Computed values

Task: estimate the hybrid DFT (HSE06) result for L12 CrNi3 in Pm-3m (remark: doubtful: the cell isn't fully relaxed).
Answer: total magnetic moment per atom 0.6 μ_B/atom

Task: estimate the DFT (r2SCAN) result for Co3N in P6322, hexagonal (uniaxial ε_[0001] = +1.5%, ε⊥ = 0).
Answer: total magnetic moment per atom 0.9 μ_B/atom

Q: What does hybrid DFT (HSE06) give for TiNiPt5 in P4/mmm, tetragonal?
A: The total magnetic moment per atom is 0.4 μ_B/atom.

Task: estimate the v2-sregTM result for L12 CrPt3 in Pm-3m, cubic.
Answer: total magnetic moment per atom 0.7 μ_B/atom
In experiments on CrPt3 (Pm-3m), the saturation moment per atom is 0.545 μB (Cu3Au type, 0 K, ordered state).

Q: What does vdW-DF2 give for PtNi3 in R-3m, rhombohedral ([1-100], [0001] shear strain component = +1.5%)?
A: The total magnetic moment per atom is 0.6 μ_B/atom.
In the lab, unstrained Ni0.75Pt0.25 (alloy) shows a saturation moment per atom of 0.44 μB.

Q: What does DFT-PBEsol give for TaV2C3 in P-6m2?
A: The total magnetic moment per atom is 0.2 μ_B/atom.

Task: estimate the hybrid DFT (HSE06) result for MnFe3Ni2Ge2 in Fmmm, orthorhombic.
Answer: total magnetic moment per atom 1.7 μ_B/atom

Task: estimate the DFT (LDA) result for ScNiCoIn in F-43m (on the lattice of ScIrCoIn).
Answer: total magnetic moment per atom 0.1 μ_B/atom

Q: What does DFT-PBEsol give for Hf3V3C5N in P4/mmm, tetragonal (remark: doubtful)?
A: The total magnetic moment per atom is 0.0 μ_B/atom.

Task: estimate the HSE12s result for CrMoSi4C6 in P3m1, trigonal.
Answer: total magnetic moment per atom 0.2 μ_B/atom

Task: estimate the MS0 result for Ir2CoAl3 in P4/mmm.
Answer: total magnetic moment per atom 0.1 μ_B/atom

Q: What does DFT (r2SCAN) give for Er2BiS2 in I4/mmm?
A: The total magnetic moment per atom is 1.4 μ_B/atom.